Calculated properties

| Crystal | Space group | Functional | Result | experimental value |
|---|---|---|---|---|
| IrBe4Al | F-43m | r²SCAN | density ρ 7.50 g/cm3; ΔE vs. competing phases -179 meV per atom; E_coh per atom 4.95 eV atom⁻¹ | - |
| DyCsS₂ | P6₃/mmc, No. 194 | r²SCAN+rVV10 | density ρ 5.25 g/cm3; ΔE vs. competing phases -153 meV per atom | - |
| BaRu4Sb12 | Im-3 | r²SCAN | density ρ 8.06 g/cm3; ΔE vs. competing phases -25 meV per atom; E_coh per atom 3.79 eV atom⁻¹; DOS at EF 0.38 per eV per atom | - |
| cadmium pyrovanadate | Fd3̄m, No. 227 | r²SCAN+U | density ρ 5.96 g/cm3; ΔE vs. competing phases 103 meV per atom | - |
| InZnMg₂LiO₅ | P1, No. 1 | r²SCAN | density ρ 4.29 g/cm3; ΔE vs. competing phases 82 meV per atom; E_coh per atom 4.52 eV atom⁻¹ | - |
| NaTi₇V₇O₂₈S | P1, No. 1 | r²SCAN+U | density ρ 3.67 g/cm3; ΔE vs. competing phases 109 meV per atom | - |
| Na4Mg2Sn6B9N9Se16 | P-6m2 | r²SCAN+rVV10 | density ρ 4.23 g/cm3; ΔE vs. competing phases 43 meV per atom; E_coh per atom 4.74 eV atom⁻¹ | - |
| Ag3Ta4S8 | P63mc | r²SCAN | density ρ 7.55 g/cm3; ΔE vs. competing phases 27 meV per atom; E_coh per atom 5.22 eV atom⁻¹; DOS at EF 0.24 per eV per atom | - |
| SnTiO₃ | I4/m, No. 87 | r²SCAN+U | density ρ 4.93 g/cm3 | - |
| In₂NaK₄SbTe₄S₄ | P4̄2m, No. 111 | r²SCAN+rVV10 | density ρ 3.95 g/cm3; ΔE vs. competing phases 70 meV per atom; E_coh per atom 3.12 eV atom⁻¹ | - |
| Sn₁₄In₄Fe₁₄Mn₄Sc₃ | Amm2, No. 38 | r²SCAN | density ρ 7.96 g/cm3; ΔE vs. competing phases 21 meV per atom; E_coh per atom 3.84 eV atom⁻¹; DOS at EF 0.41 per eV per atom | - |
| Al₅MnEr₆O₁₈ | P1̄, No. 2 | r²SCAN | density ρ 8.06 g/cm3; ΔE vs. competing phases 18 meV per atom | - |
| LiAu7 | I4/mmm | r²SCAN | density ρ 16.93 g/cm3; ΔE vs. competing phases 2 meV per atom; E_coh per atom 3.38 eV atom⁻¹; DOS at EF 0.24 per eV per atom | - |
| B7O2N5F2 | P21 | r²SCAN+rVV10 | density ρ 2.18 g/cm3; E_coh per atom 6.62 eV atom⁻¹ | - |
| Ca7Ga16TeSe16S16 | P2 | r²SCANh | density ρ 4.05 g/cm3; ΔE vs. competing phases 38 meV per atom | - |
| Al₂SeS | R3m, No. 160 | r²SCAN | density ρ 2.81 g/cm3; ΔE vs. competing phases 24 meV per atom; E_coh per atom 4.08 eV atom⁻¹ | - |
| W₂Nb₅Pd₂N₆ | R3m, No. 160 | r²SCAN+rVV10 | density ρ 10.77 g/cm3; ΔE vs. competing phases 29 meV per atom; E_coh per atom 6.89 eV atom⁻¹; DOS at EF 0.21 per eV per atom | - |
| Al₅Co₃O₁₂ | R3, No. 146 | r²SCAN | density ρ 4.92 g/cm3; ΔE vs. competing phases 19 meV per atom; E_coh per atom 5.86 eV atom⁻¹ | - |
| CuKC₂ | P4/mmm, No. 123 | r²SCAN | density ρ 2.36 g/cm3; E_coh per atom 4.77 eV atom⁻¹ | - |
| wurtzite InN | P63mc | r²SCAN+rVV10 | density ρ 6.91 g/cm3; E_coh per atom 3.86 eV atom⁻¹ | density = 6.88 g/cm³ (wurtzite, 300 K), cohesive energy = 3.86 eV per atom (heats of formation) |
| Zr₂RhTe₆ | P3̄m1, No. 164 | r²SCAN | density ρ 6.53 g/cm3; ΔE vs. competing phases 29 meV per atom; E_coh per atom 4.22 eV atom⁻¹; DOS at EF 0.39 per eV per atom | - |
| Nb₆Zr₇N₁₅ | C2/m, No. 12 | r²SCAN | density ρ 6.92 g/cm3; ΔE vs. competing phases 138 meV per atom; E_coh per atom 6.85 eV atom⁻¹; DOS at EF 0.27 per eV per atom | - |
| Hf₁₃C₈P₃S₃ | P3m1, No. 156 | r²SCAN | density ρ 10.62 g/cm3; ΔE vs. competing phases 35 meV per atom; E_coh per atom 7.30 eV atom⁻¹; DOS at EF 0.22 per eV per atom | - |
| ThCdCsPSe₂ | Cmcm, No. 63 | r²SCAN+rVV10 | density ρ 5.90 g/cm3; ΔE vs. competing phases 12 meV per atom; E_coh per atom 4.29 eV atom⁻¹ | - |
| Au₁₃AgCu₈Pd₂ | Cmmm, No. 65 | r²SCAN | density ρ 15.34 g/cm3; ΔE vs. competing phases 1 meV per atom; E_coh per atom 3.69 eV atom⁻¹; DOS at EF 0.23 per eV per atom | - |
| nickel monophosphide | Pbca, No. 61 | r²SCAN | density ρ 5.96 g/cm3; ΔE vs. competing phases 17 meV per atom; E_coh per atom 4.49 eV atom⁻¹; DOS at EF 0.29 per eV per atom | - |
| chalcopyrite AgFeSe2 | I-42d | r²SCAN | density ρ 5.56 g/cm3; ΔE vs. competing phases 9 meV per atom; E_coh per atom 3.47 eV atom⁻¹ | - |
| Sn₂Sr₃Se₅ | C2/m, No. 12 | r²SCAN+rVV10 | density ρ 5.08 g/cm3; ΔE vs. competing phases 47 meV per atom; E_coh per atom 4.20 eV atom⁻¹ | - |
| Hf₂ScHgN₂ | P3̄m1, No. 164 | r²SCAN | density ρ 11.79 g/cm3; E_coh per atom 5.90 eV atom⁻¹; DOS at EF 0.32 per eV per atom | - |
| HfAl₂MgN₄ | R3̄m, No. 166 | r²SCAN | density ρ 5.88 g/cm3; ΔE vs. competing phases 173 meV per atom; E_coh per atom 5.80 eV atom⁻¹ | - |
| Mg3Sb2 | P-3m1 | r²SCAN | density ρ 4.02 g/cm3; ΔE vs. competing phases 21 meV per atom; E_coh per atom 2.54 eV atom⁻¹ | density = 3.99 g/cm³ |
| Co₃FeB₂ | Fmm2, No. 42 | r²SCAN | density ρ 8.06 g/cm3; ΔE vs. competing phases 46 meV per atom; E_coh per atom 5.42 eV atom⁻¹; DOS at EF 0.32 per eV per atom | - |